Relaxed structures from a DFT study of the reaction AlH(CH3)2* → AlH(CH3)* + CH3* on Al/Ir-terminated IrAl(110) precovered with 9.8 F per nm²

They can include metastable forms and reference structures, such as a clean host or a free molecule. Learned potentials proposed many of the starting structures, and made any amorphous part.

A slab (Al32F10Ir32), relaxed in rev-vdW-DF2 with the first 32 atoms held:
74
Lattice="10.4141 0 0 -3.4714 9.8185 0 0 0 25" pbc="T T F"
Ir 0.868 1.227 6
Al 3.471 1.227 6
Ir 6.075 1.227 6
Al 8.678 1.227 6
Al 0 3.682 6
Ir 2.603 3.682 6
Al 5.207 3.682 6
Ir 7.81 3.682 6
Ir -0.868 6.136 6
Al 1.736 6.136 6
Ir 4.339 6.136 6
Al 6.943 6.136 6
Al -1.736 8.591 6
Ir 0.868 8.591 6
Al 3.471 8.591 6
Ir 6.075 8.591 6
Al 0 0 8.126
Ir 2.603 0 8.126
Al 5.207 0 8.126
Ir 7.81 0 8.126
Ir -0.868 2.455 8.126
Al 1.736 2.455 8.126
Ir 4.339 2.455 8.126
Al 6.943 2.455 8.126
Al -1.736 4.909 8.126
Ir 0.868 4.909 8.126
Al 3.471 4.909 8.126
Ir 6.075 4.909 8.126
Ir -2.603 7.364 8.126
Al 0 7.364 8.126
Ir 2.603 7.364 8.126
Al 5.207 7.364 8.126
Ir 0.874 8.602 10.112
Al 3.504 1.228 10.222
Al 8.68 1.207 10.235
Ir 6.093 1.261 10.215
Al -0.006 3.675 10.198
Ir 2.577 3.679 10.231
Al 5.179 3.71 10.23
Ir 7.77 3.688 10.24
Ir -0.903 6.129 10.161
Al 1.722 6.107 10.247
Ir 4.294 6.188 10.241
Al -1.708 8.58 10.229
Al 3.468 8.611 10.246
Ir 0.92 1.194 10.306
Al 6.931 6.151 10.255
Ir 6.099 8.602 10.266
Ir 7.655 0.057 12.219
Ir 4.251 2.545 12.201
Ir 9.463 2.528 12.158
Ir 0.593 5.034 12.18
Ir 5.857 5.025 12.214
Ir -2.447 7.317 12.192
Ir 2.162 7.574 12.162
Ir -0.518 9.649 12.185
Al 0.005 0.111 12.523
Al 8.516 4.911 12.54
Al 1.785 2.599 12.57
Al 6.968 2.484 12.676
Al 4.676 7.112 12.765
Al 5.3 0.127 13.31
Al -0.133 7.286 13.273
F 0.899 1.474 13.713
F 7.361 4.04 13.826
Al 3.777 4.479 13.829
F 7.272 8.77 13.792
F 1.973 3.994 13.921
F 3.381 6.264 13.93
F 4.83 8.438 13.888
F 5.758 1.896 13.966
F 1.655 9.302 14.848
F -0.284 6.991 14.908
F 4.391 4.114 15.326
